According to PBE0, a Nb substitutional on Ti in NaLaTi$_{2}$O$_{6}$ (I-42m) (25% Nb) (remark: doubtful: the moment doesn't fit the electron count, so bands are partly filled on this k-mesh) has a calculated energy gap between occupied and unoccupied states of 0.000 eV, a total spin magnetic moment of the cell of 0.501 μ_B and a maximum spin magnetic moment on a single atom of 0.194 μ_B.